Simulation summary

| formula | space group | case | method | remark | result |
|---|---|---|---|---|---|
| Nb$_2$WMoSe$_8$ | P1, #1 | neutral missing selenium atom (site 5 of 8), 24-atom cell | r²SCAN | doubtful: the average over energy may be far from the value at the Fermi level itself, and can even change the other way | DOS near E$_F$ (about ±0.4 eV) 0.335 states/eV per atom |
| Hf$_3$Mn$_2$Pd | P4/mmm, #123 | - | HSE06 | doubtful: it includes the strain energy of another functional's geometry | formation energy per atom 0.03 eV/atom |
| MgZrRhZn | F$\bar{4}$3m, #216 | (110) surface, 4.5 Å film | PBEsol | - | surface energy γ 1.51 J/m^2 |
| GdTl$_9$Te$_6$ | I4/m, #87 | zinc atom occupying a thallium lattice site (9-fold site), 1 in 18 | HSEsol | - | theoretical largest eigenvalue gap in the neighborhood of the Fermi level 0.353 eV; net spin magnetisation per cell 13 μ_B; maximum site-projected spin moment 7.081 μ_B |